Calculated properties

When a top Pd atom (originally bonded to 4 Cl) carrying 1 OH (the surface has 1 Cl fewer) on (110) face of alpha-PdCl₂ (lateral cell area of 1.55 nm²) is calculated with r2SCAN+rVV10, the atomic charge of Pd from Bader analysis is 0.76 e, the total ligand charge from Bader analysis is -0.41 e, the outward shift of the Pd atom is -0.05 Å, the minimum Pd-surface bond length is 2.31 Å and the number of remaining Pd–surface bonds is 3.